Calculated properties

[PBE+D3(BJ)] InBSb₂ in P3m1, no. 156, biaxially strained by -1.6% in the (11-20) plane (remark: doubtful: the k-mesh, or the interpolation on it, may be too coarse): density of states N(E) averaged over approximately E_F ± 0.2 eV = 0.242 states/eV per atom
[revTPSS] TlNbCGe in R3m, no. 160: density of states N(E) averaged over approximately E_F ± 0.2 eV = 0.407 states/eV per atom, mean magnitude of the group velocity on the Fermi surface = 5.821 10⁵ m/s